Compound & Symmetry & Method & Energy separation between the two highest valence bands [eV] \\
\hline
cesium auride & Cmcm & r2SCAN & 2.43 \\
C$_{10}$H$_{8}$N$_{2}$ & P2$_{1}$/c & r2SCAN+rVV10 & 0.00 \\
RbNdBeF6 & P21/m & r2SCAN & 0.00 \\
LaBiO4 & P21/c & r2SCAN & 0.00 \\